At the rev-vdW-DF2 level, Al(C₂H₅)F₂ on Al-terminated RuAl(100) shows a shortest bond from adsorbate Al to surface Ru of 2.59 Å, a shortest bond from adsorbate Al to surface Al of 2.69 Å, a shortest bond from adsorbate F to surface Al of 1.88 Å, a Al-C bond length within the adsorbate of 1.97 Å, a C-C bond length within the adsorbate of 1.54 Å and a Al-F bond length within the adsorbate of 1.84 Å.